Simulation summary

[DFT (r2SCAN)] AgGa0.633In0.367O2 in R-3m, chemically disordered alloy: enthalpy of formation = -1.34 eV per atom
[DFT (r2SCAN)] TiMgRh in I4/mmm, chemically disordered alloy: enthalpy of formation = -0.45 eV per atom
[DFT (r2SCAN)] YLuO3 in Ia-3, chemically disordered alloy: enthalpy of formation = -3.86 eV per atom
[r2SCAN+rVV10] Mg0.75Mn0.25Se in F-43m, random alloy: enthalpy of formation = -1.31 eV per atom
[DFT (r2SCAN)] Ta0.222Nb0.778Si2 in P6_222, chemically disordered alloy: enthalpy of formation = -0.52 eV per atom
[DFT (r2SCAN)] Cu1.75Au0.25O in Pn-3m, chemically disordered alloy: enthalpy of formation = -0.42 eV per atom
[DFT (r2SCAN)] TiNi0.25Cu0.75Si in Pnma, chemically disordered alloy: enthalpy of formation = -0.64 eV per atom
[DFT (r2SCAN)] YBi15O24 in Pm: enthalpy of formation = -1.42 eV per atom
[DFT (r2SCAN)] MgTa1.786Bi0.214O6 in P4_2/mnm, chemically disordered alloy: enthalpy of formation = -2.94 eV per atom
[r2SCAN+rVV10] MgHg2Te3 in Cc: enthalpy of formation = -0.44 eV per atom
[r2SCAN+rVV10] Zr2TaS6 in C2/m: enthalpy of formation = -1.56 eV per atom
[r2SCAN+rVV10] MoS1.879Te0.121 in R3m, chemically disordered alloy: enthalpy of formation = -0.94 eV per atom
[r2SCAN+rVV10] GaSe0.625S0.375 in P6_3/mmc, chemically disordered alloy: enthalpy of formation = -0.71 eV per atom
[r2SCAN+rVV10] gallium(II) telluride in C2/m: enthalpy of formation = -0.33 eV per atom
[r2SCAN+rVV10] CuAu-ordered In0.5Al0.5As in P-4m2: enthalpy of formation = -0.47 eV per atom
[DFT (r2SCAN)] low clinoenstatite magnesium metasilicate: enthalpy of formation = -3.07 eV per atom; vs experimental value: formation enthalpy = -1548.5 kJ/mol (clinoenstatite, 298 K)
[r2SCAN+rVV10] AgHg2InSe4 in I-42m: enthalpy of formation = -0.36 eV per atom
[r2SCAN+rVV10] MnS2 in R-3m: enthalpy of formation = -0.80 eV per atom; vs experimental value: MnS2 (Pa-3): formation enthalpy = -53.5 kcal/mol (298 K)
[DFT (r2SCAN)] Sr0.969Ru0.031O in Fm-3m, chemically disordered alloy: enthalpy of formation = -2.87 eV per atom
[DFT (r2SCAN)] BiMnO3 in C2/c: enthalpy of formation = -1.68 eV per atom
[DFT (r2SCAN)] NiPtIrO6 in P-31c: enthalpy of formation = -0.73 eV per atom
[r2SCAN+U] GdTi0.125Sc0.875O3 in Pnma, chemically disordered alloy: enthalpy of formation = -3.85 eV per atom
[r2SCAN+rVV10] Ga2ZrI6 in R-3: enthalpy of formation = -0.74 eV per atom
[r2SCAN+rVV10] GaSnSe3 in Cmc2_1: enthalpy of formation = -0.51 eV per atom